Calculated properties

Calculations on CdIn4As4Se (space group R3m) with r2SCAN, with the LDA for the positron yield a positron lifetime in the defect-free lattice of 253 ps.
Calculations on Sc2InS (space group P63/mmc) with r2SCAN, with the LDA for the positron yield a positron lifetime in the defect-free lattice of 186 ps.
Calculations on Zr2Si (space group I4/mcm) with r2SCAN, with the LDA for the positron yield a positron lifetime in the defect-free lattice of 150 ps.
With r2SCAN, with the LDA for the positron, we obtain for MgSnN2 (space group Pna21) a positron lifetime in the defect-free lattice of 173 ps.
With r2SCAN, with the LDA for the positron, we obtain for PtGeSe (space group Pca21) a positron lifetime in the defect-free lattice of 168 ps.
Calculations on NaAsS2 (space group P21/c) with r2SCAN, with the LDA for the positron yield a positron lifetime in the defect-free lattice of 246 ps.
Calculations on LaMnGe2 (space group Cmcm) with r2SCAN, with the LDA for the positron yield a positron lifetime in the defect-free lattice of 171.8 ps.
Calculations on Fe5B6 (space group Cmmm) with r2SCAN, with the LDA for the positron yield a positron lifetime in the defect-free lattice of 93.7 ps.
With r2SCAN, with the LDA for the positron, we obtain for NiZnGa (space group P42/mmc) a positron lifetime in the defect-free lattice of 183 ps.
Calculations on CoGa2 (space group P4/mmm) with r2SCAN, with the LDA for the positron yield a positron lifetime in the defect-free lattice of 177 ps.
Calculations on Ti5P3 (space group Pnma) with r2SCAN, with the LDA for the positron yield a positron lifetime in the defect-free lattice of 130 ps.
Calculations on Ba2YO4 (space group I4/mmm) with r2SCAN, with the LDA for the positron yield a positron lifetime in the defect-free lattice of 179.6 ps.
With r2SCAN, with the LDA for the positron, we obtain for CuScSe2 (space group C2/m) a positron lifetime in the defect-free lattice of 229 ps.